* gaseous SiF3(dmp), name: (3-dimethylaminopropyl)trifluorosilane: ωB97X-D3(BJ) Si partial atomic charge (Hirshfeld) 0.48 e, minimum Hirshfeld charge on a single F atom -0.24 e, maximum F partial atomic charge (Hirshfeld) -0.20 e, Hirshfeld charge on the 3-dimethylaminopropyl ligand 0.17 e
* gaseous SiMe(NH2)2⁻, singlet, anion of: diamido(methyl)silicon: ωB97X-D3(BJ) Si partial atomic charge (Hirshfeld) -0.14 e, sum of Hirshfeld atomic charges over the CH3 ligand -0.28 e, Hirshfeld charge per amido ligand -0.29 e
* gaseous Si(NCO)⁺, singlet, cation of: (isocyanato)silicon: ωB97X-D3(BJ) Si partial atomic charge (Hirshfeld) 0.86 e, Hirshfeld charge on the isocyanato ligand 0.13 e
* gaseous Si(OH)3(OEt), name: ethoxytrihydroxysilane: ωB97X-D3(BJ) Si partial atomic charge (Hirshfeld) 0.56 e, Hirshfeld partial charge of each hydroxide ligand -0.15 e, Hirshfeld group charge q(OEt) -0.13 e
* gaseous SiH3Cl⁻, doublet, anion of: chlorosilane: ωB97X-D3(BJ) (remark: the ion is at best metastable) Si partial atomic charge (Hirshfeld) -0.07 e, minimum Hirshfeld charge on a single H atom -0.16 e, maximum H partial atomic charge (Hirshfeld) -0.13 e, Cl partial atomic charge (Hirshfeld) -0.52 e, Hirshfeld N_α − N_β for the Si atom 0.66, minimum Hirshfeld spin population on any H atom 0.02
* gaseous SiMeBr3⁻, doublet, anion of: tribromo(methyl)silane: ωB97X-D3(BJ) Si partial atomic charge (Hirshfeld) 0.14 e, sum of Hirshfeld atomic charges over the CH3 ligand -0.18 e, minimum Hirshfeld charge on a single Br atom -0.36 e, maximum Br partial atomic charge (Hirshfeld) -0.24 e, Hirshfeld N_α − N_β for the Si atom 0.49, Hirshfeld spin population on CH₃ 0.04
* gaseous SiH3(NiPr2), name: (diisopropylamino)silane (DIPAS): ωB97X-D3(BJ) Si partial atomic charge (Hirshfeld) 0.32 e, lowest Hirshfeld charge q(H) of any H atom bonded only to the central Si -0.10 e, highest Hirshfeld atomic charge of a terminal hydrogen bound to the central silicon -0.08 e, Hirshfeld charge on the diisopropylamido ligand -0.06 e
* gaseous Si(OMe)3(OCH2CF3)⁺, doublet, cation of: trimethoxy(2,2,2-trifluoroethoxy)silane: ωB97X-D3(BJ) Si partial atomic charge (Hirshfeld) 0.60 e, lowest charge on any coordinated methoxy group from Hirshfeld population analysis -0.01 e, maximum methoxo ligand charge (Hirshfeld) 0.41 e, Hirshfeld charge on the 2,2,2-trifluoroethoxo ligand 0.00 e, Hirshfeld N_α − N_β for the Si atom 0.01, lowest single-ligand methoxide spin population (Hirshfeld analysis) 0.03
* gaseous SiCl2(PH3)⁻, doublet, in loosely held pieces, anion of: dichloro(phosphine)silicon: ωB97X-D3(BJ) Si partial atomic charge (Hirshfeld) -0.21 e, net charge on each Cl atom from Hirshfeld population analysis -0.33 e, Hirshfeld N_α − N_β for the Si atom 0.75, Hirshfeld spin population ρ_spin of each Cl 0.08
* gaseous SiCl2(OiPr)⁺, singlet, cation of: dichloro(isopropoxo)silicon: ωB97X-D3(BJ) Si partial atomic charge (Hirshfeld) 0.67 e, net charge on each Cl atom from Hirshfeld population analysis 0.09 e, net Hirshfeld charge on the OiPr ligand 0.13 e
* gaseous SiF3(OtBu), name: (tert-butoxy)trifluorosilane: ωB97X-D3(BJ) Si partial atomic charge (Hirshfeld) 0.62 e, net charge on each F atom from Hirshfeld population analysis -0.19 e, Hirshfeld partial charge of the tert-butoxo ligand -0.06 e
* gaseous SiMe3(nBu), name: butyltrimethylsilane: ωB97X-D3(BJ) Si partial atomic charge (Hirshfeld) 0.38 e, Hirshfeld partial charge on each Me ligand -0.10 e, Hirshfeld charge on the butyl ligand -0.09 e
* gaseous Si(OMe)3(OCH2CF3), name: trimethoxy(2,2,2-trifluoroethoxy)silane: ωB97X-D3(BJ) Si partial atomic charge (Hirshfeld) 0.55 e, charge on each OCH3 ligand (Hirshfeld) -0.13 e, Hirshfeld charge on the 2,2,2-trifluoroethoxo ligand -0.16 e
* gaseous SiEtF⁻, doublet, anion of: ethylfluorosilicon: ωB97X-D3(BJ) Si partial atomic charge (Hirshfeld) -0.34 e, ethyl ligand charge (Hirshfeld) -0.35 e, F partial atomic charge (Hirshfeld) -0.30 e, Hirshfeld N_α − N_β for the Si atom 0.81, ethyl ligand spin population from Hirshfeld analysis 0.14, Hirshfeld N_α − N_β for the F atom 0.06
* gaseous SiMe2(NMe2), name: (dimethylamido)dimethylsilicon: ωB97X-D3(BJ) Si partial atomic charge (Hirshfeld) 0.26 e, Hirshfeld partial charge on each Me ligand -0.09 e, Hirshfeld partial charge of the N(CH3)2 ligand -0.08 e, Hirshfeld N_α − N_β for the Si atom 0.68, Hirshfeld spin population per CH3 ligand 0.09, Hirshfeld spin population on the dimethylamido ligand 0.15
* gaseous SiH(SH)⁻, doublet, anion of: hydrido(sulfanyl)silicon: ωB97X-D3(BJ) Si partial atomic charge (Hirshfeld) -0.49 e, Hirshfeld atomic charge of the terminal H on the Si centre -0.16 e, net Hirshfeld charge on the hydrosulfide ligand -0.35 e, Hirshfeld N_α − N_β for the Si atom 0.85, Hirshfeld spin population on the terminal H atom bonded to the central Si 0.04, Hirshfeld spin population on the sulfanyl ligand 0.11